According to HSE06, interstitial H in amorphous In-Ga-Zn oxide (In:Ga:Zn = 2:2:1) (remark: a learned potential made the glass; not checked against measurements; the RPA puts such levels lower in energy; some of its traps are shallow in r2SCAN, and may ionise in a larger cell) has a standard deviation of the ε(+1/-1) transition level across defect sites of 0.25 eV and a σ of ε(+1/-1) over sites, after any downhill hop at each charge of 0.25 eV. According to HSE06, oxygen vacancy in amorphous In–Ga–Zn–O (In:Ga:Zn = 2:1:3) (remark: a learned potential made the glass; not checked against measurements; the RPA puts such levels lower in energy; leaves out sites that trap nothing; some of its traps are shallow in r2SCAN, and may ionise in a larger cell) has a standard deviation of the ε(+2/0) transition level across defect sites of 0.37 eV, a σ of ε(+2/0) over sites, after any downhill hop at each charge of 0.30 eV and a standard deviation over sites of the +2/0 transition level, both charges at one site of 0.30 eV. According to r2SCAN, an O vacancy holding one H in amorphous In-Ga-Zn oxide (In:Ga:Zn = 5:1:3) (remark: a learned potential made the glass; not checked against measurements; the RPA puts such levels lower in energy; leaves out sites that trap nothing; some of its traps are shallow in r2SCAN, and may ionise in a larger cell) has a standard deviation of the ε(+1/-1) transition level across defect sites of 0.23 eV and a σ of ε(+1/-1) over sites, after any downhill hop at each charge of 0.28 eV. According to DD-PBE0, an O vacancy holding one H in amorphous In-Zn oxide (In:Zn = 1:1) (remark: a learned potential made the glass; not checked against measurements; leaves out sites that trap nothing; some of its traps are shallow in r2SCAN, and may ionise in a larger cell) has a standard deviation of the ε(+1/-1) transition level across defect sites of 0.36 eV and a σ of ε(+1/-1) over sites, after any downhill hop at each charge of 0.25 eV. At the r2SCAN level, V_O–H complex with a single H in a-InGaZnO4 (quenched at 270 K/ps) (remark: a learned potential made the glass; not checked against measurements; the RPA puts such levels lower in energy; leaves out sites that trap nothing; some of its traps are shallow in r2SCAN, and may ionise in a larger cell) shows a standard deviation of the ε(+1/-1) transition level across defect sites of 0.38 eV and a σ of ε(+1/-1) over sites, after any downhill hop at each charge of 0.34 eV. According to r2SCAN, the O-site Cl dopant in amorphous InGaZnO (In/Ga/Zn = 10/1/1) (remark: a learned potential made the glass; not checked against measurements; some sites trap no further electrons; some of its traps are shallow in r2SCAN, and may ionise in a larger cell) has a standard deviation of the ε(+1/-1) transition level across defect sites of 0.46 eV. At the DD-PBE0 level, interstitial O in amorphous In2O3 (remark: a learned potential made the glass; not checked against measurements, and a related check on crystals missed) shows a standard deviation of the ε(0/-2) transition level across defect sites of 0.29 eV and a std. dev. among sites of the 0/-2 transition energy level w.r.t. the VBM of 0.33 eV. According to HISS, a substitutional H on an O site in amorphous indium zinc oxide (In/Zn = 1/3) (remark: a learned potential made the glass; not checked against measurements; some of its traps are shallow in r2SCAN, and may ionise in a larger cell) has a standard deviation of the ε(+1/-1) transition level across defect sites of 0.28 eV and a σ of ε(+1/-1) over sites, after any downhill hop at each charge of 0.28 eV. At the DD-PBE0 level, interstitial hydrogen in amorphous indium gallium zinc oxide (In:Ga:Zn = 2:1:1) (remark: a learned potential made the glass; not checked against measurements) shows a SD over sites of the (+1/-1) CTL (hydridic H only at q = -1) of 0.17 eV. At the HSE06 level, the O-site N dopant in amorphous InGaZnO (In/Ga/Zn = 5/1/6) (remark: a learned potential made the glass; not checked against measurements, and a related check on crystals missed; a single hole may be bound too weakly) shows a standard deviation of the ε(+1/0) transition level across defect sites of 0.44 eV, a standard deviation of the ε(0/-1) transition level across defect sites of 0.36 eV, a std. dev. among sites of the +1/0 transition energy level w.r.t. the VBM of 0.43 eV and a std. dev. among sites of the 0/-1 transition energy level w.r.t. the VBM of 0.38 eV. At the HISS level, the O-site F dopant in amorphous InGaZnO (In/Ga/Zn = 3/1/2) (remark: a learned potential made the glass; not checked against measurements; some sites trap no further electrons; some of its traps are shallow in r2SCAN, and may ionise in a larger cell) shows a standard deviation of the ε(+1/-1) transition level across defect sites of 0.38 eV.